Nd2Ni2Al (space group Immm) by r²SCAN → bulk modulus K 85 GPa
Tb3Cu4Si4 (space group Immm) by r²SCAN → bulk modulus K 115 GPa
TiZn12 (space group I4/mmm) by r²SCAN → bulk modulus K 102 GPa
AgTaF6 (space group P-31c) by r²SCAN → bulk modulus K 10 GPa
CsOsO3N (space group Pnma) by r²SCAN → bulk modulus K 18 GPa
Zr2CoNiIr2Al2 (space group P-4m2) by r²SCAN → bulk modulus K 190 GPa
ZrMn6Si6 (space group P6/mmm) by r²SCAN → bulk modulus K 173 GPa
BaNp(PO4)2 (space group C2/c) by r²SCAN → bulk modulus K 78 GPa
MgCo4Ga3 (space group R-3m) by r²SCAN → bulk modulus K 133 GPa
ordered Hf0.5Zr0.5O2 (space group I41md) by r²SCAN → bulk modulus K 195 GPa
Y2HfAg (space group P4/mmm) by r²SCAN → bulk modulus K 68 GPa
α-BaTi(PO4)2 by r²SCAN → bulk modulus K 70 GPa
Sr7Ag2Au2 (space group Imm2) by r²SCAN → bulk modulus K 24 GPa
Ba2Pd4InGe (space group P-3m1) by r²SCAN → bulk modulus K 59 GPa
Ba4Pd2Au (space group I-42d) by r²SCAN → bulk modulus K 26 GPa
AgSiBO4 (space group I-4) by r²SCAN → bulk modulus K 136 GPa